First-principles data

formula & symmetry & case & theory & remark & result \\
\hline
Ti3S2Se2Te2 & C2/m & - & rev-vdW-DF2 & - & density 4.941 g/cm³; mean distance to the nearest neighbour 2.527 Å; lattice constant a 13.93 Å; lattice constant b 3.532 Å; lattice constant c 9.100 Å; β of the conventional cell 111.2 ° \\
WMo3Te8 & Imm2 & -0.5% uniaxial strain along [001] & rev-vdW-DF2 & - & longest distance from Mo to its first shell of neighbours 2.732 Å; mean transverse strain 0.097 % \\
Al$_{3}$InP$_{2}$Sb$_{2}$ & R3m, #160 & - & SevenNet-0 (machine-learned potential) & - & volume 26.8 Å³ per atom \\
GaAlSc$_{3}$N$_{5}$ & Imm2, #44 & +2.25% (010) biaxial strain & MACE-MPA-0 (machine-learned potential) & - & volume 10.9 Å³ per atom \\
alpha-TiO & C2/m & +1% biaxial strain in the (001) plane & r²SCAN & - & energy relative to the unstrained cell 2.847 meV/atom; mean in-plane stress, positive in tension 4.269 GPa \\
HfMoN2 & Pmm2 & - & SevenNet-0 (machine-learned potential) & without LO-TO splitting & highest zone-center phonon frequency 579 cm⁻¹ \\
Ga$_{2}$Co$_{2}$Cs$_{2}$O$_{7}$ & C2/m, #12 & - & PBE+U & - & lattice constant a 10.43 Å; lattice constant b 6.033 Å; lattice constant c 9.688 Å; β of the conventional cell 90.10 ° \\
Ti$_{3}$NbC$_{4}$ & R$\bar{3}$m, #166 & +2% (0001) biaxial strain & GFN1-xTB (tight binding) & - & volume 9.6 Å³ per atom \\
L12 Sn$_{3}$La & - & - & RPBE & doubtful & density of states within about 0.2 eV of the Fermi level 0.630 states/eV per atom; mean Fermi velocity 5.839 10⁵ m/s \\
CoF$_{2}$ & P4$_{2}$/mnm, #136 & +1.6% (001) biaxial strain & r²SCAN+rVV10 & - & net magnetic moment 1.00 μB per atom \\
TiSiO$_{4}$ & P2, #3 & under uniaxial strain of +3% in the [001] direction & rigid-ion Morse (force field) & - & volume 15.8 Å³ per atom \\
ZrAl$_{2}$BaO$_{6}$ & P4/mmm, #123 & pressurized to 10 GPa & PBE & - & volume 10.3 Å³ per atom \\